{"compound": "nitrogen trifluoride (NF3)", "space_group": "R3c, rhombohedral", "system": "(10-11) face", "method": "r²SCAN+rVV10", "surface energy [J/m²]": 0.07}
{"compound": "(110) Ti2Co2SnTe surface", "space_group": "I-42d, tetragonal", "system": "no spin", "method": "r²SCAN+rVV10", "surface energy [J/m²]": 2.09}
{"compound": "potassium orthovanadate (K3VO4)", "space_group": "P213, cubic", "system": "(111) face", "method": "r²SCAN+rVV10", "remark": "may be polar", "surface energy [J/m²]": 0.50}
{"compound": "(10-11) PmCu2BS4 surface", "space_group": "P3121, trigonal", "method": "r2SCAN", "surface energy [J/m²]": 0.61}
{"compound": "YInTe2", "space_group": "R-3m", "system": "(0001) surface", "method": "r2SCAN", "remark": "may be polar", "surface energy [J/m²]": 0.47}
{"compound": "(100) ordered Hf0.5Zr2.5N4 surface", "space_group": "P21/m, monoclinic", "method": "r2SCAN", "surface energy [J/m²]": 1.74}
{"compound": "palladium dioxide (PdO2)", "space_group": "Pbcn, orthorhombic", "system": "(100) face", "method": "r²SCAN+rVV10", "surface energy [J/m²]": 1.90}
{"compound": "(021) SrLa4Pb2GeBi surface", "space_group": "C2/m, monoclinic", "method": "r2SCAN", "surface energy [J/m²]": 0.86}